Simulation summary

Crystal  Space group  Theory  Remark  Result
Cu1 Li4 N2 Ni1  P-3m1  DFT (r2SCAN)  -  maximum local magnetic moment 0.68 Bohr magnetons; magnetisation μ0M 0.14 T; unsigned degree of spin polarisation at EF 92 %; ferromagnetic stabilization energy relative to the lowest competing magnetic order 5 meV per magnetic atom
Bi2 Ni2 O5  C2/m  r²SCAN+U+rVV10  -  maximum local magnetic moment 1.68 Bohr magnetons; magnetisation μ0M 0.00 T; ferromagnetic stabilization energy relative to the lowest competing magnetic order -0.7 meV per magnetic atom
divanadium phosphide  Amm2  DFT (r2SCAN)  -  formation enthalpy -0.86 eV/atom
CrTeI  P3m1  r²SCAN+rVV10  the magnetic order is undecided  maximum local magnetic moment 3.20 Bohr magnetons; magnetisation μ0M 0.39 T; ferromagnetic stabilization energy relative to the lowest competing magnetic order -0.3 meV per magnetic atom
Cr1 S2 Se6 Ti3  R-3m  the filling of voids (a learned potential's choice of filling)  -  number of Mg atoms inserted per formula unit 1
In2AsN  I4/mcm  r²SCAN+rVV10  -  formation enthalpy 0.03 eV/atom
B1 C2 Li1 O6 (114) surface  I-42d  DFT (r2SCAN)  -  surface formation energy 0.03 J/m²
Cu1 In1 Te4 Zr1  C2/m  r²SCAN+rVV10  -  volume 30.7 A^3/atom
Fe1 Ir1  P4/nmm  DFT (r2SCAN)  -  shear elastic modulus 118 GPa; tensile modulus 304 GPa
phi-Mn3Al10 (10-12) surface  -  DFT (r2SCAN)  -  work function 4.18 eV
Ge1 Pt1 S3  Pnma  hybrid DFT (HSE06)  -  calculated minimum direct band gap 0.93 eV; calculated band gap including spin-orbit coupling 0.64 eV
Sr2ZnSiS5  Pbca  DFT (r2SCAN)  -  crystal density 3.35 g/cm³; signed distance to the hull of all other phases (positive above) 50 meV/atom; cohesive energy 4.31 eV/atom